Calculated properties

Task: estimate the DFT (r2SCAN) result for the (130) surface of V2Cr2C3 (space group Cmcm).
Answer: surface energy 2.01 J/m2